When a (100)-oriented surface of zirconium tantalum carbide (Zr4TaC4) (I4/m, no. 87) (10.9 Å thick) is calculated with r2SCAN, the density of states N(E) averaged over approximately E_F ± 0.2 eV is 0.451 states/eV per atom. When the (010) surface of Mn2B (Fddd) (7.1 Å film) is calculated with PBEsol, the density of states N(E) averaged over approximately E_F ± 0.2 eV is 1.010 states/eV per atom. We ran r2SCAN on zirconium tantalum niobium nitride (ZrTa2NbN4) (P-6m2, no. 187) and found that its density of states N(E) averaged over approximately E_F ± 0.2 eV is 0.223 states/eV per atom. When the (110) surface of Zr5In3 (Fmmm) (10.2 Å film) is calculated with r2SCAN, the density of states N(E) averaged over approximately E_F ± 0.2 eV is 1.175 states/eV per atom. We ran r2SCAN on the (010) surface of CoCu4Al5 (C2/m) (6.0 Å film) and found that its density of states N(E) averaged over approximately E_F ± 0.2 eV is 0.449 states/eV per atom. We ran HSE06 on a (100)-oriented surface of Ti-Pt-Au-Cu compound TiPtAuCu (I-4m2, no. 119) (7.8 Å thick) and found that its density of states N(E) averaged over approximately E_F ± 0.2 eV is 0.520 states/eV per atom. We ran r2SCAN+SOC on NbW2AlN4 (P3m1) and found that its density of states N(E) averaged over approximately E_F ± 0.2 eV is 0.380 states/eV per atom. When a (0001)-oriented surface of magnesium iron germanide (MgFe6Ge4) (R-3m, no. 166) (19.5 Å thick) is calculated with PBEsol, the density of states N(E) averaged over approximately E_F ± 0.2 eV is 0.883 states/eV per atom, the spin polarisation in the vicinity of the Fermi level is -42.99 % and the max. atomic spin moment m_s is 1.925 Bohr magnetons. When copper vanadium sulfide (Cu2VS4) (P-42m, no. 111) is calculated with r2SCAN, the density of states N(E) averaged over approximately E_F ± 0.2 eV is 0.772 states/eV per atom. We ran r2SCAN on a (110)-oriented surface of Mg-Zr-Rh compound Mg2ZrRh (P4mm, no. 99) (9.2 Å thick) and found that its density of states N(E) averaged over approximately E_F ± 0.2 eV is 0.690 states/eV per atom. When the Sc-Ni-Cu-Ga compound Sc4NiCu2Ga (R-3m, no. 166) is calculated with r2SCAN-L, the density of states N(E) averaged over approximately E_F ± 0.2 eV is 0.718 states/eV per atom. We ran HSE06 on ordered Mg0.6Zn0.4 (Immm, no. 71) and found that its density of states N(E) averaged over approximately E_F ± 0.2 eV is 0.267 states/eV per atom.